orthorhombic Fr₂Te₃ (Cmc2₁, orthorhombic), (1 1 0) slab, 6.9 Å thick layer by HSE12 (remark: doubtful: it includes the strain energy of another functional's geometry) -> surface energy σ 0.1 J/m²
MoPt₅, (010) surface slab, around 12 angstroms thick, outermost platinum swapped out for iridium by r²SCAN -> workfunction 5.2 eV
orthorhombic Pd₂B (Pnnm, orthorhombic), Al at the Pd position, substitution level 1/16 by PET-MAD-S 1.6 (machine-learned potential) -> substitution energy 0.9 eV
V2MoMn (F-43m) by N12 -> electronic density of states near the Fermi level (within about 0.2 eV) 0.619 states/eV per atom, average electron speed at the Fermi level 4.462 10⁵ m/s
monoclinic Sc₆FeZn₅ (C2/m, monoclinic), Y at the Sc position (next to 1 Fe, 6 Sc and 7 Zn), substitution level 1/12 by r²SCAN -> cell parameter a 8.165 Å, b 13.94 Å, lattice parameter c 4.663 Å, ⟨d⟩ from the doped site to its 14 NNs 3.121 Å, volume change per atom 1.880 %
trigonal NiAgBi₂ (P3̄m1, trigonal) by GGA-PBEsol -> cell volume per atom 22 Å^3/atom
orthorhombic Pb₃S₂Se (Immm, orthorhombic), (0 1 0) slab, 12.0 Å thick layer by HISS -> calculated lowest direct bandgap 2.029 eV
trigonal TaTi₂SiC₄ (P3m1, trigonal), (112̄0) slab, 6.5 Å thick layer by r²SCAN -> mean distance to the closest neighbouring atom 1.924 Å, film thickness (nucleus to nucleus) 5.077 Å, separation of the closest pair of atoms 1.786 Å